Calculated properties

When an O atom (neighbours Zn at 2.04 Å (which has 4 O), In at 2.12 Å (5 O), In at 2.16 Å (6 O), In at 2.25 Å (6 O)) in amorphous In-Zn oxide (In:Zn = 1:2) (defect-free, quenched sample 1, 1 eV broadening, energy scale calibrated to ZnO's measured peak) is calculated with r2SCAN with a full core hole (remark: such values missed their lab check; a learned potential made the glass), the O K-edge XANES onset energy at σ = 0.25 Mb is 531.74 eV, the O K-edge XAS centroid (528–548 eV) is 538.19 eV, the energy position of peak 1 of 2 in the O K-edge X-ray absorption near-edge structure is 534.0 eV and the O K-edge NEXAFS peak energy (2nd peak out of 2) is 538.1 eV.

We ran r2SCAN-D4/SMD//B3LYP-D4 with 12 explicit outer waters on the substitution of C7H5O2⁻ for H2O in aqueous [Fe(H2O)6]³⁺ to form [Fe(C7H5O2)(H2O)5]²⁺ (ligand, in any protonation state: benzoate) (remark: the same calculation in ωB97M-V/SMD missed its lab check; the method's mean absolute error on like measurements is 2.9 log units) and found that its log₁₀ K_bind (25 °C) is 7.4.

We ran r2SCAN with semicore states on a Zn atom (bonded to 5 O at 1.95 to 2.09 Å) in a-InGaZnO (In:Ga:Zn = 2:1:2) (sample 5, generated by quenching, no defect introduced) (remark: such values missed their lab check; a learned potential made the glass) and found that its ⁶⁷Zn quadrupole coupling constant (C_Q) is -6.1 MHz.

We ran DD-RSH-CAM on Ru at an interstitial site in zircon-type ZrSiO4 and found that its nearest-neighbour Ru–O distance, charge state -2 is 2.04 angstrom, its nearest-neighbour Ru–O distance, charge state -3 is 2.04 angstrom and its nearest-neighbour Ru–O distance, charge state -4 is 2.11 angstrom.